Simulation summary

With HSE06 ΔSCF, we obtain for an added Al atom (bonded to 3 Si at 2.40 to 2.48 Å; 0.8 Å into the Si from the interface) at a Si dangling bond (backed by three Si, a model of the Pb1 centre) with Al in place of the Si (charge 0; 0.8 Å into the Si from the interface) in a stack of SiO2/Si(001) stack (remark: atoms' shifts narrowly missed their lab check; one small model of the interface) a core-level Al 2p binding energy (from the valence band maximum of Si, calibrated to one measured line) of 72.98 eV.
With PBEsol ΔSCF on r2SCAN geometries, we obtain for an added Al atom (bonded to 4 O at 1.74 to 1.81 Å; 2.9 Å into the amorphous HfO2 from the electrode's outer plane) at Al on Hf's site (2.9 Å into the amorphous HfO2 from the electrode's outer plane) in a stack of Ti3AlC(001)/a-HfO2/Ti3AlC(001) stack (remark: atoms' shifts narrowly missed their lab check; one small model of the interface; includes a wider rearrangement of the stack; the stack's own moments are left out) a core-level Al 2p binding energy (from the Fermi level, calibrated to one measured line) of 75.52 eV.